a single ruthenium adatom on Co(0001) whose surface layer is a quarter Ag was studied in RPBE (remark: the added element's arrangement is assumed), where its dTS(ad–Co), shortest, lowest-barrier hop equals 2.24 Å, its height above the topmost atom of the clean surface at the saddle point of the lowest-barrier hop equals 1.22 Å, its Bader charge at the saddle point of the lowest-barrier hop equals -0.02 e and its magnitude of the adatom's Hirshfeld spin moment at the transition state of the lowest-barrier hop equals 2.28 Bohr magnetons.